Within scalar-relativistic r2SCAN, an isolated system of one neutral strontium atom and one neutral cesium atom (lowest electronic state found, positive if the Cs end is positive) is found to have a dipole moment (1.4 Å apart) of -0.39 D, a dipole moment (1.5 Å apart) of -0.96 D, a dipole moment (1.6 Å apart) of -0.56 D, a dipole moment (1.8 Å apart) of 0.01 D, a dipole moment (2 Å apart) of 1.05 D and a dipole moment (2.2 Å apart) of 1.43 D.
the gas-phase reaction TaCl4(OH) → TaCl3(OH) + Cl was studied in ωB97M(2)//PBE0-D3(BJ), where its bond dissociation enthalpy at 298 K equals 372.8 kJ/mol.
the gas-phase reaction TaCl4(OEt) → TaCl4(OH) + C2H4 was studied in PBE0-D3(BJ), where its magnitude of the transition state's imaginary frequency equals 707 cm-1, its C-H distance in the transition state (breaking bond) equals 1.209 Å, its O-C distance in the transition state (breaking bond) equals 2.315 Å and its O-H distance in the transition state (forming bond) equals 1.763 Å.
I abstraction from adsorbed cyclo[CH(SiI3)CHCHCHCH] giving adsorbed cyclo[CH(SiI2)CHCHCHCH] and adsorbed I on Ni-terminated δ-Ni2Si(100) (b < a < c setting) was studied in RPBE//rev-vdW-DF2, where its activation barrier from the adsorbed reactant equals 0.10 eV and its energy of the transition state relative to the gas-phase reactant equals -0.53 eV.
wurtzite AlN with Ca on 33.3% of the cation sites and Ta on 16.7% of the cation sites (stress-free, one quasi-random Al24Ca16Ta8N48 cell) was studied in DFT-r2SCAN (remark: the same calculation in r2SCAN+rVV10 missed its lab check), where its optical permittivity perpendicular to c equals 5.26 and its optical permittivity along c equals 5.49.
wurtzite-type GaN with calcium substituted on 16.7% and titanium on 16.7% of the cation sites ((0001) film at -2% biaxial strain, one quasi-random Ga32Ca8Ti8N48 cell, single domain) was studied in r2SCAN+rVV10 (remark: this method missed its lab check), where its piezoelectric constant d33,f of a clamped film (along its normal) equals 2.76 pm/V.
Within CCSD(T)//ωB97X-D3(BJ), gaseous InMe2I (name: iododimethylindium) (remark: not checked against measurements) is found to have a vertical ionization energy of 8.95 eV, an adiabatic ionization energy of 8.51 eV and an adiabatic electron affinity of 1.00 eV.
Within r2SCAN + Boltzmann transport, Al-terminated C15 Al2Sc(100) with a flat, clean surface (primitive surface cell) (remark: this method missed its lab check on pure metals) is found to have a diffuseness 1 - p of electron scattering (share of drift momentum lost, 0 if specular) of 0.393, an added resistivity times thickness per surface of a thick film (averaged over current directions) of 9.42 μΩ cm nm, an added resistivity times thickness per surface of a thick film (current along the less resistive of two perpendicular surface axes) of 8.40 μΩ cm nm, an added resistivity times thickness per surface of a thick film (current along the more resistive of two perpendicular surface axes) of 10.42 μΩ cm nm, a diffuseness 1 - p of electron scattering (share of drift momentum lost, 0 if specular) (before relaxation) of 0.396 and an added resistivity times thickness per surface of a thick film (if it were fully diffuse) of 23.93 μΩ cm nm.
Sn-substituted In2O3 (Ia-3, 3.12% of In atoms replaced, dopant density 9.5×10²⁰ cm⁻³) (periodic array of neutral dopants, site beside 6 O, at the undoped r2SCAN lattice, site symmetry -3, no spin-orbit coupling) was studied in DFT-r2SCAN (remark: not checked against measurements; another form is close in energy, and other methods may prefer it), where its Fermi level above the conduction band edge equals 1.202 eV.
the aqueous species TiO(C4H6O6)(H2O)4²⁺ (distorted octahedral, singlet, ligand bound by 1 carboxyl O, protonated at alcohol O ×2 and carboxyl O ×2; ligand, in any protonation state: L-tartrate) was studied in ωB97M-V/SMD//B3LYP-D4 with no outer waters, where its intrinsic atomic orbital charge on Ti equals 1.45 e, its intrinsic atomic orbital charge on the L-tartrate ligand equals 0.29 e, its intrinsic atomic orbital charge on the oxo ligand equals -0.54 e, its mean intrinsic atomic orbital charge per water ligand equals 0.20 e and its intrinsic atomic orbital charge on the most positive H equals 0.456 e.
Within HSE06 on r2SCAN geometries, an O atom (bonded to 2 In and 2 Zn; 2.89 Å from the defect) at an O vacancy (charge 0; the missing O was bonded to 3 In and 1 Zn; nearest metals Zn at 1.7 Å, In at 2.1 Å, In at 2.1 Å, In at 2.6 Å and In at 3.5 Å) in non-crystalline In–Ga–Zn oxide with [In]:[Ga]:[Zn] = 2:1:1 (remark: such values missed their lab check; a learned potential made the glass) is found to have a quadrupole coupling C_Q of ¹⁷O of 1.71 MHz.
Within DFT (LDA), an α-In2Se3-type monolayer of In2Se3 (at +1% biaxial strain, in a form with sixfold metals and the middle anion moved towards a lower metal, on the polar form's lattice) (remark: not checked against measurements) is found to have an energy relative to the polar form of 8.89 meV per 5-atom cell.